{"compound": "reaction Rh(MeCp)(chd)* → Rh(cyclo[CH2CHCHCHCHCH])(MeCp)* + H* on Rh(111) precovered with 7.6 O per nm²", "system": "1.57 nm² cell, chd: 1,3-cyclohexadiene", "method": "rev-vdW-DF2", "remark": "this method missed its lab check on clean surfaces' barriers; the layer has a lower arrangement that the search missed; the layer rearranges into a higher form than its reference, and a lower one may exist; the search may have missed a lower arrangement of the layer; any barrier to entering the layer is left out", "energy of the transition state relative to the gas-phase reactant [eV]": -0.54}
{"compound": "Q³ α-cristobalite SiO2(101) surface (4.9 SiOH nm⁻²)", "system": "band of the Si-O stretch of OH bonded to Si (2 modes per cell) at the reacting site after the step Hf-O-H* + SiH(NMe2)3 → Hf-O-SiH(NMe2)2* + HNMe2 (earlier: HfCl4 binds at O-H and loses Cl as HCl, then H2O replaces the grafted group's Cl with OH, releasing HCl (three times)), 1.6 nm² supercell", "method": "r2SCAN+rVV10", "remark": "such values missed their lab check in r2SCAN+rVV10; the product may have lower forms", "harmonic wavenumber of the band's lowest mode [cm-1]": 961, "harmonic wavenumber of the band's highest mode [cm-1]": 974, "harmonic wavenumber (as seen by a field normal to the surface) [cm-1]": 963, "harmonic wavenumber (as seen by a field parallel to the surface) [cm-1]": 971}
{"compound": "B-N bond hydrolysis of B(NH2)2-NHB(NH2)2 (BN cluster model) in water", "system": "associative reaction in pure water with 3 more waters included explicitly", "method": "ωB97M-V/SMD//B3LYP-D4", "remark": "this method missed its lab check", "Gibbs energy barrier at 25 °C (largest rise from the reactants or any minimum reached first) [kJ/mol]": 96.9, "log10 of the Eyring rate per bond in s⁻¹ (25 °C, in pure water)": -4.2}
{"compound": "protolytic elimination of C2H6 from Al(C2H5)2(NH2) + NH3 to form Al(C2H5)(NH2)2 in the gas phase", "method": "ωB97X-D3(BJ)", "Al-C distance (reacting bond in the first reactant) [Å]": 1.96, "Al-C Mayer bond order (reacting bond in the first reactant)": 1.04, "Hirshfeld charge on the Al in the first reactant [e]": 0.56, "H-N distance (reacting bond in the second reactant) [Å]": 1.01, "H-N Mayer bond order (reacting bond in the second reactant)": 1.00}
{"compound": "free-standing (100) slab of polar orthorhombic (Pca21) Hf0.5Zr0.5O2 with 6 cation layers", "system": "P along the c axis, layer-ordered Hf/Zr with one cation species per plane, (1×2) in-plane cell, bare surfaces, 1 Be on Hf sites and 1 O vacancy per 51 Å², dopants at the film centre", "method": "LDA on r2SCAN+rVV10 geometries", "remark": "not checked against measurements; the doped film is only metastable; includes a rearrangement of a face", "solution energy (taking up wurtzite BeO and giving off monoclinic HfO2) [eV per Be]": 3.091}
{"compound": "amorphous Ga-Zn-O with Ga:Zn = 1:1", "system": "O atom (bonded to 3 Zn at 1.89 to 1.91 Å), quenched sample no. 3, free of defects", "method": "r2SCAN", "remark": "such values missed their lab check; a learned potential made the glass", "quadrupole coupling C_Q of ¹⁷O [MHz]": 5.20, "field-gradient asymmetry η": 0.50}
{"compound": "monoclinic (P21/c) HfO2 with N on 3.12% of the anion sites and compensating vacancies on 1.56% of the O sites", "system": "clamped to the polar phase's (001) plane at -2% biaxial strain, in its own lowest orientation, Hf32O61N2 cell", "method": "LDA", "remark": "not checked against measurements", "mean static permittivity (at fixed strain)": 16.7, "static permittivity normal to the film (at fixed strain, with its long axis along the film's normal and its twofold axis in the film's plane)": 14.6, "mean optical permittivity": 5.11, "lowest principal static permittivity (at fixed strain)": 14.3, "middle principal static permittivity (at fixed strain)": 17.6, "highest principal static permittivity (at fixed strain)": 18.1}
{"compound": "otherwise clean GaN(10-10) with one Mg placed in the nearest top site of like kind that is not bonded to the site", "system": "reaction CH3* + H* → CH4(g) (recombinative desorption) at two bonded surface atoms (Ga-CH3 and N-H), surface cell area 1.32 nm²", "method": "RPBE//r2SCAN+rVV10", "remark": "r2SCAN+rVV10 missed its lab check on barriers", "activation barrier [eV]": 2.25, "reverse barrier (from the adsorbed products) [eV]": 1.20}
{"compound": "amorphous InGaZnO_x (In/Ga/Zn molar ratio 1/2/1)", "system": "O atom (bonded to 2 Ga and 1 Zn; 2.52 Å from the defect) at interstitial H (charge -1; as a hydroxyl; nearest metals Zn at 2.3 Å, Zn at 2.4 Å, Zn at 2.6 Å, Ga at 2.8 Å and Ga at 3.5 Å)", "method": "r2SCAN", "remark": "such values missed their lab check; a learned potential made the glass; metals trap two of the electrons, and in HSE06 such forms are almost never as stable as charge +1; includes a lasting rearrangement of the glass", "quadrupole coupling C_Q of ¹⁷O [MHz]": 4.26, "field-gradient asymmetry η": 0.56}
{"compound": "gas-phase abstraction reaction of AlF3 with GeH3 to give AlF2 and GeH3F", "method": "transition-state theory with Eckart tunneling on ωB97M-V//ωB97X-D3(BJ)", "remark": "in ωB97M-V at 300 °C it's limited by the products' separation, so only an upper bound", "log10 of the reaction probability per collision (100 °C, high-pressure limit)": -16.2, "log10 of the reaction probability per collision (200 °C, high-pressure limit)": -12.7, "log10 of the reaction probability per collision (300 °C, high-pressure limit)": -10.5, "log10 of the reaction probability per collision (400 °C, high-pressure limit)": -9.1}
{"compound": "wurtzite AlN", "space_group": "P63mc", "system": "Hf on Al's site next to interstitial N, charge +1, spin 1/2, about C1 symmetry, nucleus: Al with 4 N at 1.80 to 1.86 Å, 1.8 Å from the atom with the most spin", "method": "PBEsol on HSE06 geometries", "quadrupole coupling eQVzz/h of ²⁷Al [MHz]": 5.35, "net spin on the atom (in its Voronoi cell) [electrons]": 0.009}
{"compound": "amorphous ZrF4", "system": "reaction Zr* + F* + SiH4(g) → ZrH* + SiH3F(g) at a top Zr atom (originally bonded to 6 F), surface unit cell of 1.39 nm²", "method": "ωB97M-V//r2SCAN+rVV10", "remark": "not checked against measurements; one site of one small amorphous model", "reaction energy of the ligand's uptake [eV]": 0.93}
{"compound": "missing O atom near the interface of an Al2O3 film on Si(001)", "system": "lower Si(001) face, interface 2 with a-Al2O3, site 6.7 Å into the Al2O3, bonded to 3 Al", "method": "HSE06", "remark": "one site in one model", "net spin moment (charge state 0) [μB]": 0.00, "shortest distance across the vacancy, Al-Al (charge state 0) [Å]": 2.82}
{"compound": "β-silicon carbide", "system": "Zn(C) center, charge state +1, 3 unpaired electrons", "method": "HSE06 (partly with r2SCAN force constants) + T-matrix", "remark": "not checked against measurements; the defect's scattering is probably a little low; a charged defect's resonance can depend on the cell's size; leaves out scattering by the defect's spin or reorientation; from a small supercell, whose images affect the defect strongly", "lowest resonant phonon-scattering frequency (sharp or broad, from the scattering phase shifts) [THz]": 4.0}
{"compound": "transition state in the aqueous cleavage of the Si-Cl bond of Si(SiH3)3-Cl (a cluster model of silicon after a halogen's etch) by acid hydrolysis with H3O⁺", "system": "no further explicit waters, etchant at 1 mol/L, direct path with no adduct; at this point: Si-O forms, Si-Cl breaks and H transfer", "method": "B3LYP-D4/C-PCM", "Si-Cl distance (bond to the leaving group) [Å]": 2.992, "magnitude of the imaginary frequency [cm-1]": 416, "Si-O distance (forming bond) [Å]": 2.710, "angle between the forming bond and the bond to the leaving group [degrees]": 57}
{"compound": "OH-terminated amorphous InGaZnO4 (6.9 OH nm⁻²)", "system": "reaction O-H* + SiCl4 → O-SiCl3* + HCl (first ligand exchange), 1.16 nm² surface cell", "method": "transition-state theory on RPBE//r2SCAN+rVV10", "remark": "r2SCAN+rVV10 missed its lab check on barriers; a higher saddle may lie on the way; one patch of a glass that a learned potential made", "log10 of the rate of crossing the barrier in s⁻¹ (from the gas at 1 Torr, per free site, 100 °C)": -6.3, "log10 of the rate of crossing the barrier in s⁻¹ (from the gas at 1 Torr, per free site, 200 °C)": -4.8, "log10 of the rate of crossing the barrier in s⁻¹ (from the gas at 1 Torr, per free site, 300 °C)": -3.7, "log10 of the rate of crossing the barrier in s⁻¹ (from the gas at 1 Torr, per free site, 400 °C)": -3.0}
{"compound": "N,Cl-codoped tetragonal ZrO2 (P42/nmc) with anion-site fractions of 1.56% N and 1.56% Cl", "system": "Zr32O62NCl supercell, cell shape and volume relaxed to zero stress", "method": "r2SCAN+rVV10", "remark": "this method missed its lab check; the tetragonal cell is distorted, and is tetragonal only on average; functionals disagree widely", "mean static permittivity (at fixed strain)": 51.7, "lowest principal static permittivity (at fixed strain)": 19.6, "middle principal static permittivity (at fixed strain)": 57.6, "highest principal static permittivity (at fixed strain)": 77.8}
{"compound": "RhSi", "space_group": "Pnma", "system": "Ar trapped at a vacancy of Rh", "method": "RPBE on rescaled r2SCAN geometries", "remark": "not checked against measurements; the small cell strains the interstitial, raising its energy", "log10 of the vacancies per host atom needed to trap half of the Ar (100 °C)": -47.4, "log10 of the vacancies per host atom needed to trap half of the Ar (400 °C)": -26.5, "log10 of the vacancies per host atom needed to trap half of the Ar (800 °C)": -16.7}
{"compound": "ZrSiO4", "space_group": "I41/amd", "system": "P on Si's site next to a vacancy of Zr, charge -1, C1 symmetry, local vibrational mode: the highest of 3 found about its light atoms, mainly a stretch of O-P", "method": "r2SCAN", "share of the mode's kinetic energy (on an O 1.50 Å from the defect's P)": 0.50, "share of the mode's kinetic energy (on the defect's P)": 0.31, "share of the mode's kinetic energy (on an O 1.52 Å from the defect's P)": 0.02, "angle of the motion from the c axis (for the defect's P) [degrees]": 66}
{"compound": "rutile tin dioxide", "system": "Be(Sn) center, defect charge -2, Be in a relaxed off-site position, scattering by free carriers excluded, 1e20 defects per cm³", "method": "HSE06 (partly with r2SCAN force constants) + T-matrix and Boltzmann transport", "remark": "the same calculation in r2SCAN missed its lab check on dopants that give free carriers; the defect's scattering is probably a little low", "lattice thermal conductivity at 300 K (perpendicular to c) [W/(m K)]": 24.8, "lattice thermal conductivity at 300 K (along c) [W/(m K)]": 35.8}
{"compound": "HfZrO4", "space_group": "Pc", "system": "La on Hf's site next to Y on Hf's site, an ordered alloy, in its lowest form at each charge", "method": "HSE06", "remark": "the pair may not be bound; its two charges lie on unlike sites or axes; not checked against measurements", "transition level above valence band (0/-2) [eV]": 1.18, "pressure coefficient of the transition level's height above the valence band (0/-2) [meV/GPa]": 8, "pressure coefficient of the transition level's depth below the conduction band (0/-2) [meV/GPa]": 3}
{"compound": "amorphous InGaZnO_x (In/Ga/Zn molar ratio 3/1/1)", "system": "O atom (bonded to 2 Ga and 1 Zn; 3.56 Å from the defect) at interstitial H (charge -1; as H on metal; nearest metals In at 1.8 Å, In at 1.9 Å, In at 3.1 Å, In at 3.3 Å and Ga at 3.4 Å)", "method": "r2SCAN", "remark": "not checked against measurements; a learned potential made the glass; usually not the lowest form at this charge; without the cell's charged background, about 0.2 eV higher per unit of positive charge; with the core hole its sign may differ", "initial-state O 1s binding-energy shift (relative to its element's mean in the defect-free film) [eV]": 0.28, "initial-state O 1s binding-energy shift (relative to the same atom without the defect) [eV]": -0.02}
{"compound": "SiH2I2 on 2×1-reconstructed Si0.5Ge0.5(100) with both atoms of each dimer capped by one Cl", "system": "molecular adsorption, coverage 0.82 nm⁻²", "method": "ωB97M-V//r2SCAN+rVV10", "remark": "not checked against measurements; one random arrangement of the alloy; at best metastable, as a reacted form is lower in r2SCAN+rVV10", "adsorption energy (negative if bound) [eV]": -0.39}
{"compound": "amorphous Ga2O3", "system": "Ga atom (bonded to 4 O at 1.79 to 1.91 Å), quenched sample no. 8, free of defects", "method": "r2SCAN", "remark": "such values missed their lab check; a learned potential made the glass", "quadrupole coupling C_Q of ⁷¹Ga [MHz]": 20.1, "field-gradient asymmetry η": 0.62}